First-principles data

Task: estimate the HSE06 result for Al2InP3 (P3m1).
Answer: calculated widest gap in the density of states around E_F 1.953 eV and calculated E_gap (HOMO-LUMO) 1.953 eV

Task: estimate the PBEsol+D3(BJ) result for P substituting for Te in MgHgSeTe (Pmm2) (25% P).
Answer: calculated widest gap in the density of states around E_F 0.415 eV and calculated E_gap (HOMO-LUMO) 0.000 eV

Task: estimate the r²SCAN result for an As(S) center (site 3 of 3) in AlLa3MgS7 (P63) (1 of 14 replaced).
Answer: calculated widest gap in the density of states around E_F 1.291 eV and calculated E_gap (HOMO-LUMO) 0.681 eV

Q: What does HSE06 give for a C(N) center (site 7 of 8) in ordered In0.125Ga0.875N (Pm) (1 of 16 replaced)?
A: The calculated widest gap in the density of states around E_F is 2.241 eV and the calculated E_gap (HOMO-LUMO) is 0.000 eV.

Q: What does HSE06 give for a V(Sb)⁰ center in a sheet of AsO3Sb (30 atoms per supercell)?
A: The calculated widest gap in the density of states around E_F is 2.835 eV, the calculated E_gap (HOMO-LUMO) is 1.910 eV, the net spin magnetic moment per cell is 1 Bohr magnetons and the maximum atom-resolved spin moment is 0.229 Bohr magnetons.

Q: What does HSE06 give for a neutral Bi vacancy in ScBiO3 (R-3) (30-atom cell) (remark: doubtful)?
A: The calculated widest gap in the density of states around E_F is 2.045 eV, the net spin magnetic moment per cell is 0.000 Bohr magnetons and the maximum atom-resolved spin moment is 0.001 Bohr magnetons.

Task: estimate the r2SCAN+D3(BJ) result for GeO4V (I-4).
Answer: calculated widest gap in the density of states around E_F 2.602 eV and calculated E_gap (HOMO-LUMO) 0.631 eV

Task: estimate the HSE06 result for a neutral As vacancy in La2CdZnAs2O2 (P-4m2) (32-atom cell).
Answer: calculated widest gap in the density of states around E_F 0.629 eV and calculated E_gap (HOMO-LUMO) 0.000 eV

Q: What does HSE06+D3(BJ) give for an Al(Te) center in Se2Te (C2) (1 of 8 replaced)?
A: The calculated widest gap in the density of states around E_F is 0.576 eV and the calculated E_gap (HOMO-LUMO) is 0.000 eV.

Task: estimate the TM result for MgCd3Te4 (Cm).
Answer: calculated widest gap in the density of states around E_F 1.318 eV and calculated E_gap (HOMO-LUMO) 1.318 eV

Task: estimate the HSE06 result for Al2InN3 (R3).
Answer: calculated widest gap in the density of states around E_F 3.201 eV and calculated E_gap (HOMO-LUMO) 3.201 eV

Q: What does evGW0@r2SCAN give for H3O2Rb (Cmc21)?
A: The calculated widest gap in the density of states around E_F is 7.390 eV and the calculated E_gap (HOMO-LUMO) is 7.390 eV.

Task: estimate the sX-LDA result for coesite (SiO2) (C2/c).
Answer: calculated widest gap in the density of states around E_F 7.357 eV and calculated E_gap (HOMO-LUMO) 7.357 eV
As measured, SiO2 (phase not stated) has a band gap of 8.8 eV.

Q: What does r2SCAN+D3(BJ)-ATM give for a neutral Ba vacancy (10-fold site) in Ba3VO5 (I4/mcm) (36-atom cell) (remark: doubtful)?
A: The calculated widest gap in the density of states around E_F is 1.732 eV.

Q: What does r2SCAN+D3(BJ)+SOC give for a Sb(Se) center in ordered Mg0.25Cd0.75Se0.25Te0.75 (Amm2) (1 of 4 replaced)?
A: The calculated widest gap in the density of states around E_F is 0.948 eV and the calculated E_gap (HOMO-LUMO) is 0.000 eV.

Task: estimate the GW (G₀W₀@r2SCAN) result for BBaF5 (Pmn21).
Answer: calculated widest gap in the density of states around E_F 11.29 eV and calculated E_gap (HOMO-LUMO) 11.29 eV

Task: estimate the HSE06 result for a V(O)⁰ center in GaOPS3 (P1) (36 atoms per supercell).
Answer: calculated widest gap in the density of states around E_F 3.346 eV and calculated E_gap (HOMO-LUMO) 3.346 eV

Task: estimate the HSE06 result for HfMgO6Sc2 (R3).
Answer: calculated widest gap in the density of states around E_F 6.380 eV and calculated E_gap (HOMO-LUMO) 6.380 eV

Task: estimate the SCAN+rVV10 result for a Na(Ga) center in Ga2Se2Te (I41md) (1 of 12 replaced).
Answer: calculated widest gap in the density of states around E_F 0.900 eV and calculated E_gap (HOMO-LUMO) 0.900 eV

Q: What does HSE06 give for Pb substituting for In in YTl2InBr6 (R3) (1 in 4) (remark: doubtful)?
A: The calculated widest gap in the density of states around E_F is 1.496 eV.

Q: What does LDA give for an Al(Ge) center in GeO6Ti2 (C2/c) (1 of 4 replaced)?
A: The calculated widest gap in the density of states around E_F is 3.530 eV and the calculated E_gap (HOMO-LUMO) is 0.000 eV.

Q: What does r²SCAN give for ordered YSc0.5Al0.5N2 (I-4)?
A: The calculated widest gap in the density of states around E_F is 2.578 eV and the calculated E_gap (HOMO-LUMO) is 2.578 eV.

Q: What does HSE06 give for an As(Se) center in lithium hydrogen selenide (Cc) (1 of 24 replaced)?
A: The calculated widest gap in the density of states around E_F is 2.146 eV, the calculated E_gap (HOMO-LUMO) is 2.146 eV and the net spin magnetic moment per cell is 1 Bohr magnetons.

Q: What does HSE06 give for a La(Sr) center in O7PSr2V (Cm) (1 of 6 replaced)?
A: The calculated widest gap in the density of states around E_F is 2.566 eV, the calculated E_gap (HOMO-LUMO) is 2.336 eV, the net spin magnetic moment per cell is 1 Bohr magnetons and the maximum atom-resolved spin moment is 0.760 Bohr magnetons.